Calculated properties

With PBEsol, we obtain for a neutral W monovacancy (site 3 of 4) in triclinic TaW [P1̄, #2] (32-atom host supercell) a near-Fermi-level density of states (DOS, window half-width ≈ 0.4 eV) of 0.758 states/eV per atom.
Calculations on Ni substituting for Pt in Ru6Pt [P-3m1] (25% Ni) with PBEsol yield a near-Fermi-level density of states (DOS, window half-width ≈ 0.4 eV) of 0.906 states/eV per atom.
With rev-vdW-DF2, we obtain for Sr substituting for Ba (site 1 of 2) in trigonal Ba₃Hf₂InO₉ [P3̄m1, #164] (1 out of 6) a near-Fermi-level density of states (DOS, window half-width ≈ 0.4 eV) of 0.714 states/eV per atom.
Calculations on monoclinic Zr₂Nb₂C₃ [C2/m, #12] with rVV10 yield a near-Fermi-level density of states (DOS, window half-width ≈ 0.4 eV) of 0.330 states/eV per atom.
Calculations on Sb substituting for Fe (next to 8 Fe) in cubic Fe₃Ge [Fm3̄m, #225] (1 out of 24) with r2SCAN yield a near-Fermi-level density of states (DOS, window half-width ≈ 0.4 eV) of 0.776 states/eV per atom, a DOS spin polarization near E_F of -50.12 %, a M_tot per cell of 55.59 μB and a maximum spin magnetic moment on a single atom of 2.808 μB.
Calculations on a neutral N interstitial in Nb7Mo5 [Cmmm] (24-atom cell) with r²SCAN-L yield a near-Fermi-level density of states (DOS, window half-width ≈ 0.4 eV) of 0.687 states/eV per atom.
With GAM, we obtain for orthorhombic CoNi₅ [Cmmm, #65] a near-Fermi-level density of states (DOS, window half-width ≈ 0.4 eV) of 1.343 states/eV per atom, a DOS spin polarization near E_F of -79.48 % and a maximum spin magnetic moment on a single atom of 1.925 μB.
Calculations on a neutral Ge vacancy in EuAu2Ge2 [I4/mmm] (25-atom cell) with r2SCAN yield a near-Fermi-level density of states (DOS, window half-width ≈ 0.4 eV) of 1.399 states/eV per atom, a DOS spin polarization near E_F of 74.37 %, a M_tot per cell of 34.55 μB and a maximum spin magnetic moment on a single atom of 6.461 μB.
With HSE06, we obtain for a neutral Cu vacancy (next to 1 Ag, 3 Au, 2 Cu and 4 Sn) in AgAu3Cu2Sn2 [Pm] (32-atom cell) a near-Fermi-level density of states (DOS, window half-width ≈ 0.4 eV) of 0.274 states/eV per atom.
With optPBE-vdW, we obtain for tetragonal PdPt₃Ni₄Ge₂Ti₂ [I4mm, #107] (remark: doubtful: the average over energy may be far from the value at the Fermi level itself, and can even change the other way) a near-Fermi-level density of states (DOS, window half-width ≈ 0.4 eV) of 0.498 states/eV per atom.
Calculations on Re substituting for Co in delafossite PdCoO2 [R-3m] (1 in 7) with HSE06 yield a near-Fermi-level density of states (DOS, window half-width ≈ 0.4 eV) of 0.141 states/eV per atom, a DOS spin polarization near E_F of -12.61 %, a M_tot per cell of 2.98 μB and a maximum spin magnetic moment on a single atom of 1.700 μB.
With PBEsol, we obtain for neutral Nb on the vanadium site (site 1 of 4) in trigonal ZrNb₃V₈ [P3m1, #156] (36-atom host supercell) a near-Fermi-level density of states (DOS, window half-width ≈ 0.4 eV) of 1.107 states/eV per atom.
Calculations on tetragonal VWO₄ [I4₁md, #109] with r²SCAN-L yield a near-Fermi-level density of states (DOS, window half-width ≈ 0.4 eV) of 0.379 states/eV per atom.
With PBEsol+SOC, we obtain for Mn substituting for Al (next to 6 Al and 8 Ru) in tetragonal Ru₂Al₃ [I4/mmm, #139] (1 out of 15) a near-Fermi-level density of states (DOS, window half-width ≈ 0.4 eV) of 0.352 states/eV per atom, a M_tot per cell of 2.721 μB, a maximum spin magnetic moment on a single atom of 2.841 μB and a maximum absolute m_orb over all atomic sites of 0.009 μB.
Calculations on Mn substituting for Mg (next to 3 In, 3 Ir, 4 Mg and 1 Ni) in hexagonal Mg₄IrNiIn₂ [P6̄m2, #187] (1 out of 16) with HSEsol yield a near-Fermi-level density of states (DOS, window half-width ≈ 0.4 eV) of 0.381 states/eV per atom, a DOS spin polarization near E_F of -0.86 %, a M_tot per cell of 4.282 μB and a maximum spin magnetic moment on a single atom of 4.384 μB.
With PBEsol, we obtain for Cd substituting for In (site 1 of 2) in rhombohedral InSnSb [R3m, #160] (1 out of 8) a near-Fermi-level density of states (DOS, window half-width ≈ 0.4 eV) of 0.403 states/eV per atom.
Calculations on tetragonal Ba₆Bi₃O₂ [I4/mmm, #139] with PBEsol yield a near-Fermi-level density of states (DOS, window half-width ≈ 0.4 eV) of 0.638 states/eV per atom.
With r2SCAN, we obtain for Ni substituting for Co in L12 TaCo₃ (1 out of 24) a near-Fermi-level density of states (DOS, window half-width ≈ 0.4 eV) of 0.921 states/eV per atom.
Calculations on monoclinic GeSi₁₃C₂ [Cm, #8] with LDA yield a near-Fermi-level density of states (DOS, window half-width ≈ 0.4 eV) of 0.118 states/eV per atom.
Calculations on Mo substituting for Pd (10-fold site) in Pd3S [Cmcm] (1 in 24) with PBEsol yield a near-Fermi-level density of states (DOS, window half-width ≈ 0.4 eV) of 0.560 states/eV per atom.
With PBEsol, we obtain for neutral Al on the B site in hexagonal ScAl₂B₆ [P6/mmm, #191] (54-atom host supercell) a near-Fermi-level density of states (DOS, window half-width ≈ 0.4 eV) of 0.167 states/eV per atom.
With HSE06, we obtain for Ga substituting for In in CrPd6In [Pmmm] (1 in 4) a near-Fermi-level density of states (DOS, window half-width ≈ 0.4 eV) of 0.556 states/eV per atom, a M_tot per cell of 0.000 μB and a maximum spin magnetic moment on a single atom of 3.598 μB.
With PBEsol, we obtain for LaCu6Si2 [P4/mmm] a near-Fermi-level density of states (DOS, window half-width ≈ 0.4 eV) of 0.368 states/eV per atom, a G_H of 64.05 GPa, a modulus of elasticity (Hill average) of 165.2 GPa, a c11 of 232.9 GPa, a c12 of 48.51 GPa and a c13 of 103.9 GPa.
Calculations on Cr substituting for Fe (site 1 of 3) in Fe6Pt3PdNi2 [P4/mmm] (16.7% Cr) with LDA yield a near-Fermi-level density of states (DOS, window half-width ≈ 0.4 eV) of 1.042 states/eV per atom, a DOS spin polarization near E_F of -19.89 %, a M_tot per cell of 14.97 μB and a maximum spin magnetic moment on a single atom of 2.633 μB.
Calculations on tetragonal Hf₂Zr₃N₅ [I4/mmm, #139] with r2SCAN yield a near-Fermi-level density of states (DOS, window half-width ≈ 0.4 eV) of 0.309 states/eV per atom.
Calculations on neutral Mg on the Rh site in tetragonal Mg₂RhAu [P4/mmm, #123] (32-atom host supercell) with HSE06 yield a near-Fermi-level density of states (DOS, window half-width ≈ 0.4 eV) of 0.241 states/eV per atom.
Calculations on O substituting for N (site 1 of 4) in hexagonal HfZr₇N₈ [P6̄m2, #187] (with 12.5% oxygen) with r2SCAN yield a near-Fermi-level density of states (DOS, window half-width ≈ 0.4 eV) of 0.283 states/eV per atom.
Calculations on a neutral Ti monovacancy in tetragonal TiMo₇ [P4/mmm, #123] (32-atom host supercell) with HSE06 yield a near-Fermi-level density of states (DOS, window half-width ≈ 0.4 eV) of 0.529 states/eV per atom.
Calculations on Ru substituting for Co in Co2FeAl [Fm-3m] (6.25% Ru) with r2SCAN yield a near-Fermi-level density of states (DOS, window half-width ≈ 0.4 eV) of 0.371 states/eV per atom, a DOS spin polarization near E_F of 4.09 %, a M_tot per cell of 39.16 μB and a maximum spin magnetic moment on a single atom of 2.974 μB.
With LDA, we obtain for La2Rh3Hg [R-3m] a near-Fermi-level density of states (DOS, window half-width ≈ 0.4 eV) of 0.660 states/eV per atom.
Calculations on a neutral Te vacancy (site 5 of 6) in Ge3BiGaTe6 [Cm] (33-atom cell) with r²SCAN-L yield a near-Fermi-level density of states (DOS, window half-width ≈ 0.4 eV) of 0.336 states/eV per atom.
Calculations on tetragonal Ni₉Ge₂As [P4/mmm, #123] with PBEsol (remark: doubtful: the average over energy may be far from the value at the Fermi level itself, and can even change the other way) yield a near-Fermi-level density of states (DOS, window half-width ≈ 0.4 eV) of 0.646 states/eV per atom.